Computed values

Pt3PdSi4 (Pm, #6), Ni_Pt (site 3 of 3), doped with 8.33% nickel, biaxially strained by +1% in the ordered crystal's own (010) plane | GGA-PBEsol | N(E) within ~0.4 eV of EF 0.270 states/eV per atom
CsHfBr3 (P6_3/mmc, #194) | GGA-PBEsol | N(E) within ~0.4 eV of EF 0.450 states/eV per atom
Hf3TiC2N2 (R3m, #160), neutral Va_Hf (site 3 of 3), 32-atom supercell | r2SCAN meta-GGA | N(E) within ~0.4 eV of EF 0.168 states/eV per atom
L12 PdAu3 (Pm-3m) | GGA-PBEsol | N(E) within ~0.4 eV of EF 0.396 states/eV per atom
ScCo2Si2 (I4/mmm, #139) | GGA-PBE | N(E) within ~0.4 eV of EF 0.530 states/eV per atom
orthorhombic La2CuO4, N_O (6-fold site), dopant: N, 12.5% | r2SCAN+SOC | N(E) within ~0.4 eV of EF 0.225 states/eV per atom
MnNiP (P-62m, #189), neutral Va_Ni, 27-atom supercell | WC | N(E) within ~0.4 eV of EF 0.656 states/eV per atom | spin polarization P close to the Fermi level -44.83 % | total magnetic moment per cell 20.46 μ_B | maximum local spin moment 2.541 μ_B
Pt2Si (P31m, #157), neutral Si_Pt (4-fold site), 27-atom supercell | GGA-PBE | N(E) within ~0.4 eV of EF 0.256 states/eV per atom